- Ge3Sn5 (Fmm2): DFT-r2SCAN mass density 5.546 g/cm3, avg. NN distance rNN 2.615 Å, unit-cell edge length a 8.803 Å, b-axis length 8.825 Å, c-axis length 12.51 Å, Sn-site bond length averaged over the 4 nearest neighbours 2.753 Å
- C2H5N11O2 (No. 2), at 4.5 GPa: HSE06+D3 computed band gap 2.98 eV
- Ag2HgGeS2Te2 (No. 39): DFT-PBEsol (remark: doubtful: the gap is so narrow that the bands may be crossed or inverted) computed band gap 0.04 eV
- CoNi5In2 (No. 139): DFT-HSE06 (remark: doubtful: it relaxed to a cell whose proportions differ from the given one's by over 8%) computed band gap 0.00 eV